Simulation summary

formula; case; theory; remark; log10 of the uptake rate on W(110) over that on Si3N4 (150 °C); log10 of the uptake rate on W(110) over that on Si3N4 (250 °C); log10 of the uptake rate on W(110) over that on Si3N4 (350 °C)
W(110) (bare) against a-Si3N4 terminated by NH2 at 4.3 per nm² and NH at 4.3 per nm²; initial uptake of bis(cyclopentadienyl)dihydridomolybdenum with no inhibitor, under 10 Pa of precursor; transition-state theory on r2SCAN+rVV10 (no better than guessing on published processes); "this method missed its lab check on sticking probabilities; first steps on ideal surfaces, not a film's selectivity; one patch of a glass that a learned potential made; the slab has a lower form; this approach missed its lab check on selectivity; uptake on W(110) may be too high"; 21.8; 18.7; 16.6